{"compound": "magnetite (iron(II,III) oxide)", "method": "vdW-DF2", "remark": "the same as without the splitting, since it is a metal in vdW-DF2", "highest phonon at Γ with LO-TO splitting [cm⁻¹]": 571}
{"compound": "HT-lithium cobalt oxide", "method": "r²SCANh", "highest phonon at Γ with LO-TO splitting [cm⁻¹]": 727}
{"compound": "zero-dimensional perovskite tetracesium lead hexabromide", "method": "DFT-HSE06", "highest phonon at Γ with LO-TO splitting [cm⁻¹]": 123}
{"compound": "ZrSiS (zirconium silicon sulfide)", "space_group": "No. 129", "method": "vdW-DF-cx", "remark": "the same as without the splitting, since it is a metal in vdW-DF-cx", "highest phonon at Γ with LO-TO splitting [cm⁻¹]": 355}
{"compound": "AlAs (aluminum arsenide)", "method": "DFT-r2SCAN", "highest phonon at Γ with LO-TO splitting [cm⁻¹]": 399, "LO phonon at Γ [cm⁻¹]": 399, "experiment": "zone-centre LO phonon 50 meV (298 K)"}
{"compound": "Nd2Zr2O7", "space_group": "Fd-3m", "method": "r²SCAN+D3", "highest phonon at Γ with LO-TO splitting [cm⁻¹]": 758}
{"compound": "NaCl (sodium chloride)", "method": "DFT-r2SCAN", "highest phonon at Γ with LO-TO splitting [cm⁻¹]": 262, "LO phonon at Γ [cm⁻¹]": 262, "experiment": "zone-centre LO phonon 270 cm⁻¹"}
{"compound": "Ba₃V₂O₈ (barium orthovanadate)", "space_group": "No. 166", "method": "r²SCANh", "highest phonon at Γ with LO-TO splitting [cm⁻¹]": 953}
{"compound": "CdO (cadmium oxide)", "space_group": "No. 225", "method": "DFT-PBEsol", "remark": "the same as without the splitting, since it is a metal in PBEsol", "highest phonon at Γ with LO-TO splitting [cm⁻¹]": 253, "experiment": "zone-centre LO phonon 527 cm⁻¹ (cubic)"}
{"compound": "NaCl-type rubidium bromide", "method": "RPBE", "highest phonon at Γ with LO-TO splitting [cm⁻¹]": 107, "LO phonon at Γ [cm⁻¹]": 107, "experiment": "zone-centre LO phonon 129 cm⁻¹ (at 77 or 295 K)"}
{"compound": "scheelite-type lead molybdate", "method": "RPBE", "highest phonon at Γ with LO-TO splitting [cm⁻¹]": 852}
{"compound": "spinel cobalt(II,III) oxide", "method": "revPBE", "highest phonon at Γ with LO-TO splitting [cm⁻¹]": 608}
{"compound": "α-sodium thioantimonate", "method": "DFT-r2SCAN", "highest phonon at Γ with LO-TO splitting [cm⁻¹]": 402}
{"compound": "cubic strontium titanate", "method": "HSE06+D3", "highest phonon at Γ with LO-TO splitting [cm⁻¹]": 816}
{"compound": "chalcopyrite zinc tin phosphide", "method": "revPBE+D3", "highest phonon at Γ with LO-TO splitting [cm⁻¹]": 366}
{"compound": "sulvanite Cu3VS4", "space_group": "P-43m", "method": "r²SCAN+rVV10", "highest phonon at Γ with LO-TO splitting [cm⁻¹]": 459}
{"compound": "KLuW₂O₈ (potassium lutetium tungstate)", "space_group": "No. 15", "method": "B3LYP", "highest phonon at Γ with LO-TO splitting [cm⁻¹]": 945}
{"compound": "tetragonal zinc fluoride", "method": "revPBE", "highest phonon at Γ with LO-TO splitting [cm⁻¹]": 460}
{"compound": "perovskite KMgF3", "space_group": "Pm-3m", "method": "PBEsol, harmonic, on the crystal relaxed again in that", "highest phonon at Γ with LO-TO splitting [cm⁻¹]": 552}
{"compound": "B1 lead sulfide", "method": "PBE+D3", "highest phonon at Γ with LO-TO splitting [cm⁻¹]": 210, "LO phonon at Γ [cm⁻¹]": 210, "experiment": "zone-centre LO phonon 223 cm⁻¹ (cubic)"}
{"compound": "Ta2AlC MAX phase", "space_group": "P63/mmc", "method": "HSE06+D3", "remark": "the same as without the splitting, since it is a metal in HSE06+D3", "highest phonon at Γ with LO-TO splitting [cm⁻¹]": 717}
{"compound": "Nb2CAs MAX phase", "space_group": "P63/mmc", "method": "r²SCAN+rVV10", "remark": "the same as without the splitting, since it is a metal in r²SCAN+rVV10", "highest phonon at Γ with LO-TO splitting [cm⁻¹]": 606}
{"compound": "chalcopyrite CuGaS2", "space_group": "I-42d", "method": "DFT (LDA)", "highest phonon at Γ with LO-TO splitting [cm⁻¹]": 390}
{"compound": "wolframite-type magnesium tungstate", "space_group": "No. 13", "method": "r²SCAN0", "highest phonon at Γ with LO-TO splitting [cm⁻¹]": 968}
{"compound": "vanadium aluminum carbide MAX phase", "space_group": "No. 194", "method": "vdW-DF2", "remark": "the same as without the splitting, since it is a metal in vdW-DF2", "highest phonon at Γ with LO-TO splitting [cm⁻¹]": 635}
{"compound": "zinc blende silicon carbide", "method": "B3LYP", "highest phonon at Γ with LO-TO splitting [cm⁻¹]": 979, "LO phonon at Γ [cm⁻¹]": 979, "experiment": "zone-centre LO phonon 972 cm⁻¹ (cubic)"}
{"compound": "rock-salt LiBr", "space_group": "Fm-3m", "method": "HSE06+D3", "highest phonon at Γ with LO-TO splitting [cm⁻¹]": 357, "LO phonon at Γ [cm⁻¹]": 357, "experiment": "zone-centre LO phonon 325 cm⁻¹ (NaCl type, infrared reflectivity oscillator fit)"}
{"compound": "T′-neodymium cuprate", "space_group": "No. 139", "method": "optB88-vdW", "remark": "the same as without the splitting, since it is a metal in optB88-vdW", "highest phonon at Γ with LO-TO splitting [cm⁻¹]": 501}
{"compound": "K₄Nb₆O₁₇ (tetrapotassium hexaniobate)", "space_group": "No. 33", "method": "r²SCAN+rVV10", "highest phonon at Γ with LO-TO splitting [cm⁻¹]": 945}
{"compound": "NaCl-type indium monotelluride", "method": "SCAN", "remark": "the same as without the splitting, since it is a metal in SCAN", "highest phonon at Γ with LO-TO splitting [cm⁻¹]": 83.3}
{"compound": "Ta4AlC3", "space_group": "P63/mmc", "method": "DFT-PBEsol", "remark": "the same as without the splitting, since it is a metal in PBEsol", "highest phonon at Γ with LO-TO splitting [cm⁻¹]": 692}
{"compound": "K₂SO₄ (potassium sulfate)", "space_group": "No. 62", "method": "r²SCAN0", "highest phonon at Γ with LO-TO splitting [cm⁻¹]": 1244}